First-principles data

HSE06 ΔSCF on r2SCAN geometries predicts that a Ga atom (neighbours O at 1.90, 1.96, 1.98, 2.05, 2.09 and 2.11 Å; nearest metal In at 3.01 Å) in amorphous multicomponent oxide with In, Ga and Zn cations in a mole ratio of 4:1:1 (quenched sample no. 3, free of defects) (remark: not checked against measurements; a learned potential made the glass) has a ΔE_B(Ga 2p) with respect to the pristine-film Ga average of -0.10 eV.
CCSD(T) with measured sublimation enthalpies and rev-vdW-DF2's formation energy of the solid predicts that the reaction MoCl4(g) + 3/2 Si2H6(g) → MoSi2(s) + SiCl4(g) + 9/2 H2(g) has an enthalpy of reaction at 298 K of -6.01 eV.
HSE06 on r2SCAN+rVV10 geometries predicts that a free-standing (110)-oriented anatase TiO₂ film (I41/amd, 4 cation layers thick) (pristine surface) (remark: this method missed its lab check; the k-mesh can miss a band edge) has an ionisation potential from the bulk valence band maximum averaged over the two faces of 7.81 eV.
DFT (r2SCAN) predicts that a Zn atom (bonded to 4 O; to 5 O without the defect; 2.59 Å from the defect) at an O vacancy (charge 0; the missing O was bonded to 2 In and 2 Zn; nearest metals Zn at 1.5 Å, In at 1.9 Å, In at 2.4 Å, Zn at 2.6 Å and Zn at 3.0 Å) in amorphous In-Zn-O with In:Zn = 1:3 (remark: such values missed their lab check; a learned potential made the glass; it may ionize in a larger cell; includes a lasting rearrangement of the glass) has a C_Q(⁶⁷Zn) of 21.9 MHz and a quadrupolar asymmetry parameter η_Q of 0.16.
DD-r2SCAN gives a gallium-site vacancy (V_Ga) in gallium mononitride (N↑ − N↓ equivalent to 3 μB at q = 0 and 2 μB at q = -1) (remark: the spin is unsure; such values missed their lab check) an emission linewidth at 0 K for hole capture by the -1 charge state of 0.34 eV.
ωB97M-V//ωB97X-D3(BJ) gives the gas-phase dissociation SiF2ClBr⁺ → SiF2Cl + Br⁺ (remark: not checked against measurements) an energy change on dissociation at 0 K of 4.59 eV.
harmonic transition-state theory on rev-vdW-DF2 predicts that the reaction CCOH* → CCO* + H* on Rh(211) (remark: this method missed its lab check on barriers) has a log10(k_1/s⁻¹), forward step, T = 200 °C of 3.6, a log10(k_1/s⁻¹), forward step, T = 300 °C of 5.3, a log10(k_1/s⁻¹), forward step, T = 400 °C of 6.5 and a log10 k_b (s⁻¹ per site, unit coverages) at 300 °C of 2.3.
CCSD(T)//ωB97X-D3(BJ) predicts that the gas-phase dipolar dissociation e⁻ + LiBr → Li⁺ + Br⁻ + e⁻ (remark: not checked against measurements) has a thermochemical onset at 0 K of 6.32 eV.